First-principles data

Formula  System  Method  Remark  Bond dissociation energy at 0 K [eV]
gas-phase dissociation Hf(NMe2)2(OMe) → Hf(NMe2)2 + OCH3  -  B2GP-PLYP-D3(BJ)//ωB97X-D3(BJ)  not checked against measurements  5.00
the gas-phase dissociation GaMe(NMe3) → GaMe + NMe3  -  CCSD(T)//ωB97X-D3(BJ)  not checked against measurements  0.50
the gas-phase dissociation SbMe2(NHMe) → SbMe(NHMe) + CH3  -  PBE0-D3(BJ)//ωB97X-D3(BJ)  not checked against measurements  2.38
gas-phase dissociation GePhCl3 → GePhCl2 + Cl  -  ωB97M-V//ωB97X-D3(BJ)  not checked against measurements  3.97
the gas-phase dissociation Ir(CO)3(NO) → Ir(CO)3 + NO  -  B2GP-PLYP-D3(BJ)//ωB97X-D3(BJ)  not checked against measurements  2.51
gas-phase RhH3 fragmenting into RhH2 and atomic hydrogen  -  r2SCAN-D4//ωB97X-D3(BJ)  not checked against measurements  2.92
gas-phase C2F5CH2OH fragmenting into CF3CFCH2OH and atomic fluorine  parent molecule: 2,2,3,3,3-pentafluoro-1-propanol  r2SCAN-D4//ωB97X-D3(BJ)  not checked against measurements  4.88
the gas-phase dissociation As(tBu)Cl2 → As(tBu)Cl + Cl  -  r2SCAN-D4//ωB97X-D3(BJ)  not checked against measurements  3.35
gas-phase dissociation Rh(acac)(cod) → Rh(cod) + acac  acac: acetylacetonato, cod: 1,5-cyclooctadiene  B2GP-PLYP-D3(BJ)//ωB97X-D3(BJ)  not checked against measurements  4.51
the gas-phase dissociation FeCl(CO)2 → FeCl(CO) + CO  -  ωB97M-V//ωB97X-D3(BJ)  not checked against measurements; a ground state's spin is unsure  0.75
gas-phase Hf(SiH3)Cl3 fragmenting into Hf(SiH3)Cl2 and atomic chlorine  -  ωB97M-V//ωB97X-D3(BJ)  not checked against measurements  5.44
the gas-phase dissociation ZnMe(nBu) → Zn(nBu) + CH3  -  PBE0-D3(BJ)//ωB97X-D3(BJ)  not checked against measurements  3.00